fluorinated monoclinic HfO2(001), with 7.6 bridging F per nm², recoil ejection of Hf from the surface, kick 25° from the outward normal at a random open azimuth to the Hf atom, which has 4 Hf-O and 2 Hf-F bonds to the surface and lies 1.13 Å below the highest atom, 1.06 nm² cell at 0 K, one trajectory after a recoil of 30.67 eV, the departing fragment being the kicked atoms with any ligands that hung on them, less any that have broken away by r2SCAN molecular dynamics (remark: may be off, as the trajectory didn't conserve energy well) -> retarding force on the leaving fragment at 93.23 fs 0.73 eV/Å, retarding force on the leaving fragment at 114.64 fs -0.09 eV/Å, retarding force on the leaving fragment at 135.53 fs 4.98 eV/Å, retarding force on the leaving fragment at 160.53 fs 2.55 eV/Å, retarding force on the leaving fragment at 192.58 fs 0.53 eV/Å, retarding force on the leaving fragment at 231.05 fs 6.99 eV/Å
fluorinated α-Al2O3(0001) (terminal F 5.1 nm⁻², bridging F 5.1 nm⁻²), recoil ejection of AlF from the surface, outward-normal kick to the whole AlF group incl. shared ligands, 5 Al-O and 2 F-Al bonds to the surface, Al 3.24 Å below the highest atom, 1.37 nm² cell, 0 K, one trajectory, 33.07 eV recoil, departing fragment = kicked atoms plus ligands that stayed on them, minus any that broke away by r2SCAN molecular dynamics -> retarding force on the leaving fragment at 124.87 fs -0.58 eV/Å, retarding force on the leaving fragment at 152.17 fs -0.09 eV/Å
H-passivated Si0.5Ge0.5(100)-2×1 (one H on every dimer atom) after an uptake of 3.3 HCl/nm², recoil ejection of Cl from the surface, kick along the outward normal to the Cl atom, which has 1 Cl-Si bond to the surface and is outermost, 1.22 nm² cell at 0 K, one trajectory after a recoil of 4.246 eV, the departing fragment being the kicked atoms with any ligands that hung on them, less any that have broken away by r2SCAN molecular dynamics -> retarding force on the leaving fragment at 10.69 fs 2.00 eV/Å, retarding force on the leaving fragment at 23.46 fs 2.47 eV/Å, retarding force on the leaving fragment at 38.86 fs 2.62 eV/Å, retarding force on the leaving fragment at 78.46 fs -0.52 eV/Å, retarding force on the leaving fragment at 135.66 fs 0.73 eV/Å
rearranged form of amorphous InGaZnO4 with OH, then modified (added HF: 5.2 per nm²), recoil ejection of Zn(OH2) from the surface, kick along the outward normal to the group Zn(OH2) as a whole, which has 2 Zn-O and 2 Zn-F bonds to the surface and whose Zn lies 2.09 Å below the highest atom, 1.16 nm² cell at 0 K, one trajectory after a recoil of 14.45 eV, the departing fragment being the kicked atoms with any ligands that hung on them, less any that have broken away by r2SCAN molecular dynamics (remark: may be off, as the trajectory didn't conserve energy well; a learned potential made the glass) -> retarding force on the leaving fragment at 94.3 fs 1.75 eV/Å, retarding force on the leaving fragment at 126.86 fs 1.89 eV/Å, retarding force on the leaving fragment at 177.81 fs 0.85 eV/Å, retarding force on the leaving fragment at 235.62 fs -1.71 eV/Å